Within LAK, RbCdYCl6 [P312, #149] (remark: doubtful: it includes the strain energy of another functional's geometry) is found to have a ΔE_f of -2.2 eV atom⁻¹.
Na4AuBr2Cl [P2/m, #10] was studied in PBEsol, where its ΔE_f equals -1.3 eV atom⁻¹.
Within r2SCAN, Ga3AsP2 [Cmc21] is found to have a ΔE_f of -0.5 eV atom⁻¹.
Within r2SCAN, ordered Mg0.25Cd0.75Se0.25Te0.75 [R3m, #160] is found to have a ΔE_f of -0.8 eV atom⁻¹.
SrGa2Bi [P4/mmm, #123] was studied in vdW-DF3-opt1, where its ΔE_f equals -0.4 eV atom⁻¹.
Within SevenNet-0 (machine-learned potential), CoPdP [P4/nmm, #129] is found to have a ΔE_f of -0.6 eV atom⁻¹.
Nb3Rh [Fm-3m, #225] was studied in PET-OMAD-S (machine-learned potential), where its ΔE_f equals -0.2 eV atom⁻¹.
Ta2RuAl [Immm] was studied in MS0, where its ΔE_f equals -0.4 eV atom⁻¹.
Within PBEsol, Hf4Te3Se [C2] is found to have a ΔE_f of -0.8 eV atom⁻¹.
IrRh3 [P4/mmm, #123] was studied in r2SCAN, where its ΔE_f equals 0.0 eV atom⁻¹.
Mg2STe [I-42d] was studied in PET-MAD-S 1.6 (machine-learned potential), where its ΔE_f equals -1.4 eV atom⁻¹.
MgIn2 [R32, #155] was studied in PET-OMAD-S (machine-learned potential), where its ΔE_f equals -0.1 eV atom⁻¹.
ScTiCu [P4/nmm, #129] was studied in r2SCAN, where its ΔE_f equals -0.1 eV atom⁻¹.
Within BEEF-vdW, YMn2Ga2 [I4/mmm, #139] (remark: not the ground state) is found to have a ΔE_f of -0.3 eV atom⁻¹.
Within PET-OMat-S (machine-learned potential), NaAgMgSiTe4 [I-4, #82] is found to have a ΔE_f of -0.5 eV atom⁻¹.
Within HSE06+D3(BJ), InGaS3 [P21/m] is found to have a ΔE_f of -0.8 eV atom⁻¹.
Within LDA, Ca2MgN2 [Cc, #9] is found to have a ΔE_f of -1.0 eV atom⁻¹.
As measured, CaGeO3 (triclinic, P-1) has a formation enthalpy of -1285.3 kJ/mol (298 K). Within HSE06, CaGeO3 [R-3] is found to have a ΔE_f of -2.3 eV atom⁻¹.
Y2TiRh3 [P4/mmm, #123] was studied in PBEsol, where its ΔE_f equals -0.7 eV atom⁻¹.
Within PET-OMAD-S (machine-learned potential), ordered Zr0.5Ti0.5S2 [P-1, #2] is found to have a ΔE_f of -1.4 eV atom⁻¹.
NaYSSe [R3m, #160] was studied in WC, where its ΔE_f equals -1.8 eV atom⁻¹.
Mg2SeTe [I-42d] was studied in vdW-DF-cx (remark: doubtful: it includes the strain energy of another functional's geometry), where its ΔE_f equals -1.0 eV atom⁻¹.
Rb3AsSe4 [I-43m, #217] was studied in BEEF-vdW, where its ΔE_f equals -0.8 eV atom⁻¹.
Within mBEEF, Sr2LaNbO6 [R-3, #148] is found to have a ΔE_f of -3.3 eV atom⁻¹.
Tl3BiSe4 [I4/mmm] was studied in HSE06, where its ΔE_f equals -0.3 eV atom⁻¹.
Within PBEsol, ordered Zn0.2Cd0.8S0.4Te0.6 [R3m, #160] is found to have a ΔE_f of -0.5 eV atom⁻¹.
TaV2C2 [R-3m, #166] was studied in HSE06, where its ΔE_f equals -0.7 eV atom⁻¹.
Within r2SCAN, TlNbO3 [R3m, #160] is found to have a ΔE_f of -2.3 eV atom⁻¹.
Within PBEsol, HfZn2Ge [P4/mmm] is found to have a ΔE_f of -0.3 eV atom⁻¹.
ZnZrO3 [R3c] was studied in PBEsol, where its ΔE_f equals -2.6 eV atom⁻¹.
ordered MgZr0.5Ti0.5N2 [P2/m, #10] was studied in LDA, where its ΔE_f equals -1.9 eV atom⁻¹.
WIr2Ni [P4/mmm, #123] was studied in PBEsol, where its ΔE_f equals -0.1 eV atom⁻¹.